Simulation summary

r²SCAN on r²SCAN+rVV10 geometries predicts that a surface Pd atom (bonded to H and 9 Pd; level with the adsorbate-free surface's top heavy atom; one of 3 alike) beside the adsorbed product of the step SiH4 → SiH3* + H* on adsorbate-free Pd(111) (surface coverage 0.95 nm⁻²) (remark: the product may have lower forms) has an initial-state Bader charge of Pd (no core hole) of 0.01 e, a Bader atomic charge q(Pd) in the core-hole final state, hole charge counted of 0.20 e and a CLS_max − CLS_min for Pd 3d5/2 over like atoms (initial state) of 0.09 eV.